Meep, on r2SCAN predicts that Ti2W [P-3m1] has an image contrast of the mask's dense lines of 91.6 % and a mask-induced best-focus difference between two pitches of 15.3 nm.

Meep, on r2SCAN gives MgZrNi4 [F-43m] an image contrast of the mask's dense lines of 93.9 % and a mask-induced best-focus difference between two pitches of 16.5 nm.

Meep, on r2SCAN predicts that Sc3Pd5 [Cmmm] has an image contrast of the mask's dense lines of 92.3 % and a mask-induced best-focus difference between two pitches of 13.3 nm.

Meep, on r2SCAN predicts that NpRu6Al5 [C2/m] has an image contrast of the mask's dense lines of 97.3 % and a mask-induced best-focus difference between two pitches of 5.5 nm.